crystal & symmetry & system & functional & remark & result \\
\hline
CdZnSn$_2$O$_6$ & R3 & - & HISS & - & theoretical band gap 4.30 eV \\
Na$_5$H$_4$F & R$\bar{3}$m & - & PBEsol & - & lowest q = 0 optical phonon frequency ν$_{opt}$ (minus sign if imaginary) 72.92 cm⁻¹; mean electronic dielectric constant ε$_∞$ 2.916; directionally averaged long-wavelength refractive index 1.708; refractive index difference n$_e$ − n$_o$ -0.041 \\
SrCaYAgSe4 & P2/m & +0.8% biaxial strain in the (001) plane & MACE-MPA-0 (machine-learned potential) & - & volume per atom 27.0 A^3/atom \\
TiFe$_2$Si & Fm$\bar{3}$m & - & RPA@r2SCAN & - & ΔH$_f$ -0.59 eV per atom \\
TiNbGe & P$\bar{6}$2m & - & r2SCAN & doubtful & electrical resistivity at 300 K 125.0 uOhm cm \\
MgGeN2 & I-42d & - & SevenNet-0 (machine-learned potential) & - & ΔH$_f$ -0.61 eV per atom \\
InAl$_3$B$_2$Sb$_6$ & P3m1 & - & r2SCAN & - & volume per atom 26.4 A^3/atom \\
wolframite-type magnesium wolframate & P2/c & +2% isotropic strain within the (001) plane & HSE06 & - & lowest q = 0 optical phonon frequency ν$_{opt}$ (minus sign if imaginary) 88.40 cm⁻¹ \\
MgHg$_4$STe$_4$ & I$\bar{4}$m2 & -0.75% isotropic strain within the (001) plane & r2SCAN+D4 & doubtful: the gap is so narrow that the bands may be crossed or inverted & theoretical min. direct gap 0.128 eV \\
Mg$_2$Sc$_2$Ag$_3$ & R$\bar{3}$m & keeping the Mg$_2$Sc$_2$Pt$_3$ lattice & r2SCAN & - & DOS within ~0.2 eV of E$_F$ 0.486 states/eV per atom \\
Al$_8$P$_5$Sb$_3$ & Pm & - & HSE06 & - & d$_{min}$(Sb–first shell) 2.584 angstrom; d$_{max}$ from Sb to its first coordination shell 2.667 angstrom \\
CdZn$_4$Se$_2$Te$_3$ & R3m & - & r2SCAN-L & - & theoretical band gap 0.54 eV \\
YCuMnGe$_2$ & I$\bar{4}$m2 & uniaxial ε_[110] = +1.5%, ε$_⊥$ = 0 & HISS & - & theoretical band gap 0.00 eV \\
Y2TeSe & R3m & +0.75% uniaxial strain along [11-20] & HSE12s & - & DOS within ~0.2 eV of E$_F$ 0.115 states/eV per atom; elastic strain energy 0.417 meV per atom; uniaxial tensile stress (negative in compression) 0.673 GPa \\
Nb$_2$W & I4/mmm & - & r2SCAN & - & K$_0$ 213 GPa \\
K2PdS3 & C2/m & - & BLYP & - & theoretical band gap 0.70 eV \\